We ran rVV10 on alpha-SnO [P4/nmm, #129] and found that its DOS near EF (about ±0.4 eV) is 0.027 states/eV per atom.